First-principles data

* quartz-structured SiO2(0001) with a Pd(001) overlayer: r²SCAN+rVV10 separation between the metal and substrate slabs 2.88 Å
* SrHfO3(010) deposited on CsPbCl3(100): r²SCAN+rVV10 work of separation 1.18 J m-2, shortest nearest-neighbour distance across the interface 2.45 Å, interface dipole -0.517 eV